Computed values

formula & space group & case & theory & remark & result \\
\hline
cubic zinc-blende AlN with 8.33% of the cations substituted by Ca and 8.33% by Ge & - & fully relaxed, single Al40Ca4Ge4N48 SQS & HSE06 on r2SCAN+rVV10 geometries & this method missed its lab check & computed band-gap energy (counting any defect levels) 3.45 eV \\
gaseous CH2(SiMe3)2 & - & name: bis(trimethylsilyl)methane & binary-encounter-Bethe (BEB) theory on Hartree-Fock orbitals with an ωB97M-V threshold & not checked against measurements & total EI cross section (10 eV) 0.0544 Å²; total EI cross section (12 eV) 0.558 Å²; total EI cross section (15 eV) 2.65 Å²; total EI cross section (20 eV) 9.03 Å²; total EI cross section (30 eV) 18.0 Å²; total EI cross section (50 eV) 25.1 Å² \\
orthorhombic TiSi2 & No. 70 & bound H–vacancy pair, with the vacancy on the Ti site,, H coordination: 2 Si + 1 Ti, incl. E_f of the Ti vacancy, μ_H from H2(g), μ_Ti from elemental Ti & PBEsol on rescaled r2SCAN geometries & not checked against measurements & solution energy without ZPE correction 4.26 eV; ΔE_sol (with r2SCAN ZPE correction) 4.30 eV \\
bare α-Al2O3(0001) & - & recoil ejection of Al from the surface, 25.2 eV Al recoil perpendicular to and away from the surface, site 1.01 Å below the outermost atom, 6 Al–O surface bonds, cell area 1.37 nm², 0 K, one run & r2SCAN molecular dynamics & - & ΔE_pot at 89.08 fs 21.06 eV \\
In-Ga-Zn oxide (amorphous, 10:1:1 metal atomic ratio) & - & In atom (with a share of the trapped electrons; neighbours O at 2.16, 2.17, 2.35 and 2.48 Å; nearest metal Zn at 2.57 Å; 2.58 Å from the defect) at interstitial H (charge -1; as a hydroxyl; nearest metals In at 2.6 Å, Ga at 2.6 Å, Ga at 2.8 Å, In at 2.8 Å and In at 3.1 Å) & LAK ΔSCF on r2SCAN geometries & not checked against measurements; a learned potential made the glass; it may ionize in a larger cell; metals trap two of the electrons, and in HSE06 such forms are almost never as stable as charge +1; includes a lasting rearrangement of the glass; without the cell's charged background, about 0.2 eV higher per unit of positive charge & ΔEB(In 3d) with respect to the pristine-film In average -0.08 eV \\
amorphous HfO2 with 6.7 OH per nm² & - & reaction O-H* + Hf(OtBu)4 → O-Hf(OtBu)3* + tBuOH (Hf(OtBu)4 = tetrakis(tert-butoxo)hafnium) at a full inhibitor layer of (dimethylamino)trimethylsilane (bound by SiMe3(NMe2) + H* → SiC3H9* + C2H7N; 2.5 per nm²), less one molecule per cell,, 1.19 nm² cell, gas at 10 Pa & transition-state theory on ωB97M-V//r2SCAN+rVV10 & not checked against measurements; one patch of a glass that a learned potential made; with estimated vibrations & log kb (base 10, backward reaction, s⁻¹) at 250 °C 10.5; decadic logarithm of the reaction probability per incident molecule at 250 °C -12.2 \\
the reaction WOCl2* → WCl2* + O* on W(110) & - & - & harmonic transition-state theory on optB88-vdW//rev-vdW-DF2 & the same calculation in rev-vdW-DF2 missed its lab check on barriers; no saddle, as the path falls straight to the products & log₁₀ of the forward rate constant kf (s⁻¹) at 200 °C 8.5; log₁₀ of the forward rate constant kf (s⁻¹) at 300 °C 9.1; log₁₀ of the forward rate constant kf (s⁻¹) at 400 °C 9.6; log10 kb (s⁻¹ per site, unit coverages) at 300 °C 1.8 \\
Si(001)-(2×1) surface terminated with hydrogen except at the reaction site & - & band of the bend of H bonded to Ge and Si (mixed with the bend of GeH bonded to two Si; the lower in wavenumber of 2 such; one mode per cell) at the reacting site after the step Cl* + H* → HCl(g) (with both atoms from the first of two neighbouring top atoms that aren't dimerised (SiH-Cl and GeH-H); each site atom also has an outer H), simulation cell of 2.4 nm² & rev-vdW-DF2 & the product may have lower forms & harmonic vibrational frequency 572 1/cm \\
gas-phase reaction HfCp2Cl2 + cyclo[NHSiH2NHSiH2] → Hf(NHSiH2NHSiH2(cyclo[CHCHCHCHCH]))CpCl2 & - & second reactant: a molecular model of a silazane ring of two Si; surface modeled: silicon nitride & ωB97X-D3(BJ) & the new group bends back onto the metal, which a surface may not allow & Hf Hirshfeld charge (product) 0.58 e; reaction-centre Si charge in the product by Hirshfeld partitioning 0.37 e \\
monoclinic ZnGaInO4 & No. 10 & nitrogen-on-oxygen substitution paired with an aluminum-on-gallium substitution (NO–AlGa), Ga and Zn ordered in rows, charge +2, spin 1/2, on the O site with 2 Ga and 2 Zn at a mean 1.99 Å, about Cs symmetry, nucleus: Al with 4 O at 1.76 to 2.04 Å and 1 N at 1.85 Å, part of the defect, 1.85 Å from the atom with the most spin & PBEsol on HSE06 geometries & the sign means little, as η is near 1 & aluminum-27 nuclear quadrupole coupling eQV_zz/h 6.28 MHz \\
Si0.5Ge0.5(100)-(2×1), with one H on each dimer atom & - & surface Ge atom (bonded to H and 2 Si, and to F of the adsorbate; level with the adsorbate-free surface's top heavy atom) beside reacted XeF2 (split into Xe (with no bond to the surface), F (on Si) and F (on Ge)), coverage 0.82 per nm² & PBEsol ΔSCF on r2SCAN+rVV10 geometries & its lab check passed, but had no case like this; one random arrangement of the alloy; a 3p hole stands in for the 3d one; other products may be lower & EB(Ge 3d5/2) (adsorbate-free surface E_vac = 0, calibrated to one experimental line) 34.63 eV; germanium 3d5/2 core-electron binding energy shift (ΔCEBE) from the same level in the substrate 0.94 eV \\
two-atom system of uncharged In and Bi in free space & - & lowest electronic state found, head-on collision, vs. center-of-mass energy & scalar-relativistic MP2 & not checked against measurements; lacks spin-orbit coupling, which matters here & apsis of the collision at 1 eV 2.151 Å; apsis of the collision at 3 eV 2.018 Å; apsis of the collision at 10 eV 1.801 Å; apsis of the collision at 30 eV 1.561 Å; apsis of the collision at 100 eV 1.285 Å \\